Formula	Symmetry	Case	experiment	Theory	Computed band gap [eV]
Al2In2NP2As	Pm	-	-	PBEsol	0.00
SrLaS2F	P4/nmm, tetragonal	-	-	HSE06	1.15
ZrNi6Al	P4/mmm, tetragonal	-	-	LDA	0.00
zinc-blende CdS	-	[111] axis strained by +1.5%, remaining dimensions unchanged	unstrained CdS (sphalerite, F-43m): band gap = 2.42 eV (298 K)	HSE06	2.07
ZrPd5	Cmmm	-	-	HSE06	0.00
TiCuZnAl	Pmmm, orthorhombic	at the lattice parameters of TiAuZnAl	-	LDA	0.00
Ba3SrH6Br2	Cm, monoclinic	-	-	HSE06	3.02
MgAl2O4 spinel	Fd-3m, cubic	ε_[111] = +1.2%, uniaxial	-	HSE06	7.06
Y2ScInN4	Pmmm	at 2.5 GPa	-	HSE06	1.76
Ag2SnGeAs2	P1, triclinic	-	-	PBEsol	0.00
KScMnCl6	P312, trigonal	-	-	revPBE0	5.54
CoPt2Fe2	I4mm, tetragonal	-	-	PBEsol	0.00
TiAgCu	I4mm, tetragonal	-	-	r2SCAN	0.00
MgHg3Se2Te2	P3m1, trigonal	at 8 GPa	-	r2SCAN	0.00
CdIr2Sn2	P-3m1, trigonal	(0001) biaxial strain, ε_∥ = +3%, ε_⊥ = 0	-	SCAN	0.00
AuLaO2	R-3m, rhombohedral	at the lattice parameters of AgLaO2	-	DSH	4.86